Computed values

compound & system & method & remark & result \\
\hline
(101) face of α-cristobalite (SiO$_2$) bearing 4.9 single silanols (≡Si–OH) per square nanometre & reaction O-AlMe2* + MeOH → O-AlMe(OMe)* + CH4 (co-reactant's ligand exchange; following O-H* + AlMe3 → O-AlMe2* + CH4; the grafted Al is bonded to one O and one OH of the surface), 1.63 nm² cell & RPBE//r2SCAN+rVV10 & r2SCAN+rVV10 missed its lab check on barriers & activation barrier (from the adsorbed state) 0.75 eV; transition-state energy (relative to the separated reactants) 0.33 eV; reverse barrier (from the adsorbed products) 1.37 eV \\
clean (111) surface of germanium in its 2×2 adatom reconstruction & reaction PH2C(CH3)3(g) → PHC(CH3)3* + H* (dissociative adsorption; PHC(CH3)3 goes to the Ge rest atom and H to the Ge adatom) at an adatom and the nearest rest atom (bare Ge and bare Ge), 1.66 nm² cell & HSE06-D3(BJ)//r2SCAN+rVV10 & r2SCAN+rVV10 missed its lab check on barriers & activation barrier (from the adsorbed state) 0.59 eV; transition-state energy (relative to the separated reactants) -0.49 eV; reverse barrier 0.81 eV; overall barrier (largest rise from any state to a later one) 0.59 eV \\
β-Si3N4(0001) with 6.0 F and 6.0 NH per nm² & etch step (*N)SiF3 + HF(g) + NH3(g) → *NH + NH3(g) + SiF4(g) (HF breaking the last Si-N back bond, with NH3 as the proton's relay; once the site has reacted with 2 HF), 1.50 nm² cell & HSE06-D3(BJ)//r2SCAN+rVV10 with a CCSD(T) cluster correction & r2SCAN+rVV10 missed its lab check on barriers & activation barrier (from the adsorbed state) 1.20 eV; transition-state energy (relative to the separated reactants) 0.14 eV; reverse barrier (from the adsorbed products) 1.64 eV; overall barrier (largest rise from any state to a later one, desorption included) 1.20 eV \\
H-covered Si(001)-(2×1) with rebonded SB step edges, apart from the reacting sites & reaction GeH3Cl(g) → GeH3* + Cl* (dissociative adsorption) at two neighbouring rebonded atoms at a step's foot (bare Si and bare Si), 4.73 nm² cell & HSE06-D3(BJ)//r2SCAN+rVV10 & r2SCAN+rVV10 missed its lab check on barriers; a lower path may exist & activation barrier (from the adsorbed state) 0.11 eV; transition-state energy (relative to the separated reactants) -0.50 eV; reverse barrier 2.59 eV; overall barrier (largest rise from any state to a later one) 0.11 eV \\